Within ωB97M-V//ωB97X-D3(BJ), the gas-phase dissociative ionization e⁻ + Mo(iPrCp)2H → Mo(iPrCp)H + iPrCp⁺ (rearranged) + 2 e⁻ (remark: not checked against measurements; a ground state's spin is unsure) is found to have a thermochemical threshold Eth(0 K) of 12.06 eV. Within PBE0-D3(BJ)//ωB97X-D3(BJ), e + RuBr2(CO)4 → CO + RuBr2(CO)3+ + 2e (dissociative ionization, gas phase) (remark: not checked against measurements) is found to have a thermochemical threshold Eth(0 K) of 10.08 eV.